First-principles data

| formula | system | functional | remark | initial-state Si 2p binding-energy shift caused by the defect (one atom 1.7 Å from the defect's centre, the lower in value of 2 sorts there) [eV] | initial-state Si 2p binding-energy shift caused by the defect (one atom 1.7 Å from the defect's centre, the higher in value of 2 sorts there) [eV] | initial-state N 1s binding-energy shift caused by the defect (one atom 2.6 Å from the defect's centre) [eV] | initial-state O 1s binding-energy shift caused by the defect (one atom 2.7 Å from the defect's centre) [eV] | initial-state O 1s binding-energy shift caused by the defect (one atom 2.9 Å from the defect's centre) [eV] | initial-state Si 2p binding-energy shift caused by the defect (mean over 4 atoms 3.0 Å from the defect's centre) [eV] |
|---|---|---|---|---|---|---|---|---|---|
| (001) silicon with a nitrided SiO2 dielectric | regular Si-Si bond with added H (charge +1; 1.2 Å into the Si from the interface; nearest its centre are H at 0.1 Å, Si at 1.7 Å and Si at 1.7 Å) in a stack | PBEsol on HSE06 geometries | atoms' shifts narrowly missed their lab check; one small model of the interface | 0.82 | 0.96 | 0.58 | 0.67 | 0.54 | 0.47 |